DFT (PBEsol) predicts that Nb substituting for W in CaWO4 (space group I41/amd) (1 in 6) has a total spin moment per cell of 1 μB and a largest atomic spin magnetic moment of 0.186 μB.

PBEsol+SOC gives the N_O defect (site 3 of 3) in lithium magnesium indium oxide (LiMgInO3) (space group Imm2, #44) (1 in 15) a total spin moment per cell of 0.999 μB, a largest atomic spin magnetic moment of 0.512 μB and a max. abs. orbital moment on a single atom of 0.008 μB.

TM gives the I_Se defect in GeSe2 (germanium(IV) selenide) (space group C2/m, #12) (1 in 24) (remark: doubtful: the moment doesn't fit the electron count, so bands are partly filled on this k-mesh) a total spin moment per cell of 0.748 μB and a largest atomic spin magnetic moment of 0.085 μB.

mTASK gives the In_Ge defect in MgK2GeS4 (space group C2, #5) (1 in 4) a total spin moment per cell of 1 μB and a largest atomic spin magnetic moment of 0.124 μB.

DFT (PBEsol) gives the V_Y^× defect (site 2 of 3) in ordered Y3Sc0.5Ga0.5N4 (space group R-3m, #166) (48-atom cell) (remark: doubtful: the moment doesn't fit the electron count, so bands are partly filled on this k-mesh) a total spin moment per cell of 2.276 μB and a largest atomic spin magnetic moment of 0.259 μB.

HLE17 predicts that the Pb_Ag defect in AgNCO (space group P21/m, #11) (1 in 8) has a total spin moment per cell of 1 μB and a largest atomic spin magnetic moment of 0.295 μB.

HSE06 hybrid DFT gives the Bi_S defect (next to 4 Cd) in cadmium mercury sulfide (Cd5HgS6) (space group P2, #3) (1 in 12) (remark: doubtful) a total spin moment per cell of 1 μB and a largest atomic spin magnetic moment of 0.339 μB.

vdW-DF-cx gives Cl substituting for S in LaSO (space group Cmce) (12.5% Cl) (remark: doubtful) a total spin moment per cell of 0.116 μB and a largest atomic spin magnetic moment of 0.063 μB.

r²SCAN+rVV10 gives the C_S defect (2-fold site) in stibnite antimony(III) sulfide (space group Pnma, #62) (1 in 24) (remark: doubtful: the moment doesn't fit the electron count, so bands are partly filled on this k-mesh) a total spin moment per cell of 1.557 μB and a largest atomic spin magnetic moment of 0.566 μB.

r2SCAN meta-GGA gives the V_Al^× defect in Al2BAs3 (space group I-4m2, #119) (30-atom cell) a total spin moment per cell of 0.999 μB and a largest atomic spin magnetic moment of 0.148 μB.

DFT-LDA gives a neutral Cs vacancy in CsRbC2 (space group Pnma) (32-atom cell) a total spin moment per cell of 1 μB and a largest atomic spin magnetic moment of 0.081 μB.

DFT (PBEsol) gives the V_Ga^× defect in BaGa2O4 (barium gallate) (space group Ama2, #40) (42-atom cell) a total spin moment per cell of 1 μB and a largest atomic spin magnetic moment of 0.345 μB.

rSCAN gives the N_i^× defect in AlGaBN3 (space group Cmc21, #36) (24-atom cell) a total spin moment per cell of 1 μB and a largest atomic spin magnetic moment of 0.295 μB.

r2SCAN meta-GGA gives the Sn_Bi defect in intermetallic Cs2LiBi (space group Cmcm, #63) (1 in 8) a total spin moment per cell of 1 μB and a largest atomic spin magnetic moment of 0.243 μB.

MS1 gives the Ba_i^× defect in barium hafnium oxide (Ba6HfO8) (space group Fm-3m, #225) (30-atom cell) (remark: doubtful: the moment doesn't fit the electron count, so bands are partly filled on this k-mesh) a total spin moment per cell of 1.893 μB and a largest atomic spin magnetic moment of 0.134 μB.

r²SCAN+rVV10 predicts that Sr substituting for K in K2MnF6 (space group Fm-3m) (1 in 8) has a total spin moment per cell of 13 μB and a largest atomic spin magnetic moment of 2.810 μB.

DFT (PBEsol) predicts that the V_Nb^× defect in AlNbO4 (aluminium niobate) (space group C2/c, #15) (24-atom cell) has a total spin moment per cell of 5 μB and a largest atomic spin magnetic moment of 0.843 μB.

r2SCAN meta-GGA predicts that the Sb_V defect in hafnium vanadium oxide (HfV2O6) (space group C2/m, #12) (1 in 6) has a total spin moment per cell of 4 μB and a largest atomic spin magnetic moment of 0.791 μB.

BEEF-vdW gives the Sn_Fe^× defect in intermetallic FeCoSn4 (space group I422, #97) (24-atom cell) (remark: doubtful) a total spin moment per cell of 4.985 μB.

LAK predicts that a neutral I interstitial in AcHgO6I (space group P312) (27-atom cell) has a total spin moment per cell of 1 μB and a largest atomic spin magnetic moment of 0.479 μB.

MS1 gives a neutral Mn-on-Zn antisite (6-fold site) in MnZn2WO6 (space group R3) (40-atom cell) (remark: not the ground state) a total spin moment per cell of 25 μB and a largest atomic spin magnetic moment of 4.495 μB.

DFT (PBEsol) gives a neutral O interstitial in KMnF4 (space group P21/c) (24-atom cell) a total spin moment per cell of 16 μB and a largest atomic spin magnetic moment of 3.317 μB.

r2SCAN meta-GGA gives the Ni_Li defect (site 2 of 2) in cesium lithium gallium oxide (Cs2Li3GaO4) (space group Ibam, #72) (1 in 12) a total spin moment per cell of 1 μB and a largest atomic spin magnetic moment of 0.940 μB.

r²SCAN+D3(BJ)-ATM gives Ga substituting for Ti in MgTiF6 (space group R-3) (1 in 4) a total spin moment per cell of 1 μB and a largest atomic spin magnetic moment of 0.141 μB.